DFT results

Within hybrid DFT (HSE06), ordered Zn0.5Hg0.5Se (#8) (remark: doubtful: it includes the strain energy of another functional's geometry) is found to have an energy of mixing from ZnSe and HgSe in the P63mc structure of 19.31 meV/atom.